Simulation summary

Formula; Case; Theory; Remark; Result
neutral Si–O bond hydrolysis in SiF3–OSiF3 (SiO2 cluster model) in water; neat H₂O, 3 added explicit H₂O, associative route other than the lowest-lying one located; r2SCAN-D4/SMD//B3LYP-D4; "this method missed its lab check; rough, as a constrained structure stands in for a saddle"; Δ‡G at 25 °C (greatest increase from the reactants or any preceding local minimum) 25.6 kJ/mol
polar orthorhombic (Pca21) ZrO2 with Ti on 6.25% of the cation sites; (111) film at -3% biaxial strain, one quasi-random Zr30Ti2O64 cell, single domain, axis 1 the long one and 3 along the polarization as counted from fluorite; r2SCAN+rVV10; not checked against measurements; "elastic stiffness constant C11 438 GPa; elastic stiffness constant C22 395 GPa; elastic stiffness constant C33 352 GPa; elastic stiffness constant C23 125 GPa; elastic stiffness constant C13 133 GPa; elastic stiffness constant C12 186 GPa"
Al(N(CH3)2)Cl2 adsorbate on a γ-TiAl(110) slab with a terminating Al layer; -; rev-vdW-DF2; -; r_max(Al–Cl), adsorbate-internal bonds 2.38 Å
amorphous Al2O3 with 7.2 OH per 100 Å² of surface; "reaction O-H* + MoO2Cl2 → O-MoO2Cl* + HCl at a full inhibitor layer of hexanethiol (bound by HexSH + OH* → C6H13S* + H2O; 4.5 per nm²), less one molecule per cell,, 1.11 nm² of surface per supercell"; optB88-vdW//r2SCAN+rVV10; "not checked against measurements; one patch of a glass that a learned potential made; the separated products may be too high; the slab has a lower form"; reaction energy including product desorption, relative to the separated reactants 0.34 eV